At the DFT-r2SCAN level, CaIrLa4 (P21/m) shows a Bader volume averaged over Ca sites of 27.9 Å3, a Bader volume averaged over La sites of 39.5 Å3 and a Bader volume averaged over Ir sites of 33.6 Å3.
According to DFT-r2SCAN, O3RhSc (P21/c) has a nearest-neighbour Rh–O distance of 2.03 Å and a nearest-neighbour Sc–O distance of 2.05 Å.
According to r2SCAN+rVV10, Cs2LiTiSb2 (Ibam) has a number of electrons in occupied 5p states per Cs atom of 5.9, a Cs 5p-band center vs. VBM (occupied states) of -9.85 eV, a number of electrons in occupied 3d states per Ti atom of 2.8, a Ti 3d-band center vs. VBM (occupied states) of -1.08 eV, a number of electrons in occupied 5s states per Sb atom of 1.7 and a Sb 5s-band center vs. VBM (occupied states) of -8.41 eV.
According to r2SCAN+rVV10, C8H7EuO9S (P-1) has a single-crystal elastic constant C45 of -5.5 GPa, a single-crystal elastic constant C46 of 0.0 GPa and a single-crystal elastic constant C56 of 0.4 GPa.
At the DFT-r2SCAN level, CaGeO8P2 (C2/c) shows a VB1–VB2 splitting of 0.03 eV.
At the DFT-r2SCAN level, Hf2NiAl8 (P4/mmm) shows a nearest-neighbour Ni–Al distance of 2.43 Å, a distance between nearest aluminum atoms of 2.64 Å and a nearest-neighbour Hf–Al distance of 2.85 Å.
According to r2SCAN+rVV10, AcCs3S8V2 (P-3m1) has a V 3d-band center vs. VBM (occupied states) of -2.26 eV, a number of electrons in occupied 3p states per S atom of 4.7 and a S 3p-band center vs. VBM (occupied states) of -1.66 eV.
At the DFT-r2SCAN level, Cr2Li3NpS6 (C2/m) shows a magnetic moment per atom of 0.0 μB/atom.